DFT results

We ran DFT (PBE) on RuAl<sub>6</sub> (Cmcm, #63) and found that its net moment is 0.00 μB/atom.
When Hg<sub>4</sub>TeI<sub>2</sub> (C2, #5) is calculated with rev-vdW-DF2, the net moment is 0.00 μB/atom.
We ran DFT (r2SCAN) on K<sub>2</sub>PtRuO<sub>6</sub> (Imma, #74) and found that its net moment is 0.00 μB/atom.
We ran r2SCAN+U on CoThI<sub>5</sub>F (P1, #1) and found that its net moment is 0.00 μB/atom.
When Y2FeMoO7 (Imma) is calculated with r2SCAN+U (remark: the magnetic order is undecided), the net moment is 0.09 μB/atom.
When chalcopyrite CuInSe2 (I-42d) is calculated with DFT (PBE), the net moment is 0.00 μB/atom.
We ran hybrid DFT (HSE06) on La3AgGeS7 (P63) and found that its net moment is 0.00 μB/atom.
When Cs<sub>5</sub>GdS<sub>4</sub> (P-4m2, #115) is calculated with DFT (PBE), the net moment is 0.70 μB/atom.
We ran DFT (PBE) on bismuth arsenate (I4<sub>1</sub>/amd, #141) and found that its net moment is 0.00 μB/atom.
When W9O25Cl4 (Amm2) is calculated with DFT (r2SCAN), the net moment is 0.00 μB/atom.
We ran DFT (r2SCAN) on Li<sub>2</sub>CuGe (P4/nmm, #129) and found that its net moment is 0.00 μB/atom.
When HfNi<sub>2</sub>Si<sub>2</sub> (I4/mmm, #139) is calculated with DFT (r2SCAN), the net moment is 0.00 μB/atom.
When YPt2Al (R-3m) is calculated with DFT (r2SCAN), the net moment is 0.00 μB/atom.
We ran LAK on K<sub>2</sub>LiP (P6<sub>3</sub>/mmc, #194) and found that its net moment is 0.00 μB/atom.
When Li7CuFe2O10 (C2) is calculated with r2SCAN+U, the net moment is 0.00 μB/atom.
We ran DFT (r2SCAN) on Ca<sub>2</sub>Ir<sub>3</sub>Pt<sub>3</sub>B<sub>4</sub> (P6/mmm, #191) and found that its net moment is 0.00 μB/atom.
When Be<sub>3</sub>SiB<sub>2</sub> (I-42d, #122) is calculated with r2SCAN+rVV10, the net moment is 0.00 μB/atom.
When Na<sub>2</sub>NiAs<sub>2</sub> (Cmcm, #63) is calculated with DFT (r2SCAN), the net moment is 0.00 μB/atom.
We ran DFT (PBE) on Rb2Sn2O3 (C2/m) and found that its net moment is 0.00 μB/atom.
We ran r2SCAN+rVV10 on K2NbCl6 (P4/mnc) (remark: the magnetic order is undecided) and found that its net moment is 0.11 μB/atom.
We ran DFT (r2SCAN) on Ca<sub>4</sub>MgSe<sub>3</sub>F<sub>4</sub> (R-3m, #166) and found that its net moment is 0.00 μB/atom.
We ran hybrid DFT (HSE06) on CsZn4AsP2 (P4/mmm) and found that its net moment is 0.00 μB/atom.
When double perovskite Ba<sub>2</sub>EuBiO<sub>6</sub> (C2/m, #12) is calculated with DFT (r2SCAN), the net moment is 0.00 μB/atom.
When TiMo8Pt (P4mm) is calculated with DFT (PBE), the net moment is 0.00 μB/atom.
When BeCr<sub>12</sub>GeO<sub>21</sub> (R3, #146) is calculated with hybrid DFT (HSE06), the net moment is 0.00 μB/atom.
When MnV3O6 (R3) is calculated with r2SCAN+rVV10, the net moment is 0.00 μB/atom.
We ran r2SCAN0 on Cs<sub>2</sub>CaMgF<sub>6</sub> (Fm-3m, #225) and found that its net moment is 0.00 μB/atom.
We ran DFT (r2SCAN) on Ba<sub>2</sub>Pt<sub>10</sub>Ag<sub>2</sub>Hg<sub>5</sub> (C2, #5) and found that its net moment is 0.00 μB/atom.
We ran DFT (r2SCAN) on LiLuSi2N4 (P21) and found that its net moment is 0.00 μB/atom.
We ran r2SCAN+D4 on PBrCl<sub>4</sub> (P-43m, #215) and found that its net moment is 0.00 μB/atom.
We ran r2SCAN+D4 on P<sub>4</sub>S<sub>14</sub> (P1, #1) and found that its net moment is 0.00 μB/atom.
We ran hybrid DFT (HSE06) on zinc-blende MnSe (F-43m) and found that its net moment is 0.00 μB/atom.